First-principles data

Mn-Rh-Ni-Ga compound MnRhNiGa (Pmmm) / SevenNet-0 (machine-learned potential) (remark: without LO-TO splitting) / highest phonon wavenumber at q = 0 (without LO–TO splitting): 217 1/cm
Pt-Cu-Al compound PtCu3Al (Imm2) / PBEsol (remark: without LO-TO splitting) / highest phonon wavenumber at q = 0 (without LO–TO splitting): 304 1/cm
Re-Fe compound ReFe (Pmma) / PBEsol (remark: without LO-TO splitting) / highest phonon wavenumber at q = 0 (without LO–TO splitting): 273 1/cm
Ga3Al3N5P (Pmm2) / SevenNet-0 (machine-learned potential) (remark: without LO-TO splitting) / highest phonon wavenumber at q = 0 (without LO–TO splitting): 675 1/cm